First-principles data

DFT (r2SCAN) predicts that Hg₃(AsO₄)Cl (#198) has a crystal density of 8.50 g/cc, an E_compound − E_competing phases of -12 meV per atom and a cohesive energy of 2.75 eV per atom.
r²SCAN+rVV10 gives Tl₂HgF₄ (#65) a crystal density of 7.23 g/cc, an E_compound − E_competing phases of 105 meV per atom and a cohesive energy of 3.00 eV per atom.
DFT (r2SCAN) gives LiNbF₆ (#84) a crystal density of 2.80 g/cc and a cohesive energy of 4.99 eV per atom.
vdW-DF3-opt2 predicts that LaThI4 (Pmma) has a crystal density of 6.54 g/cc, an E_compound − E_competing phases of 98 meV per atom and a Fermi-level density of states of 0.46 per eV per atom.
DFT (r2SCAN) predicts that LaTiTaO₆ (#5) has a crystal density of 6.66 g/cc, an E_compound − E_competing phases of 23 meV per atom and a cohesive energy of 7.19 eV per atom.
r²SCAN+rVV10 gives IO₃ (#12) a crystal density of 5.26 g/cc, an E_compound − E_competing phases of 128 meV per atom and a cohesive energy of 2.63 eV per atom.
r²SCAN+rVV10 predicts that Be₃HCl₅ (#9) has a crystal density of 1.72 g/cc, an E_compound − E_competing phases of 21 meV per atom and a cohesive energy of 3.70 eV per atom.
DFT (r2SCAN) gives Mn₃Co₆Sn₂Te (#71) a crystal density of 9.20 g/cc, a cohesive energy of 4.01 eV per atom and a Fermi-level density of states of 0.216 per eV per atom.